With PBE, we obtain for ordered In₁.₅Al₀.₅O₃ (R3) (-2.4% uniaxial strain parallel to [0001]) a computed minimum direct energy gap of 1.788 eV.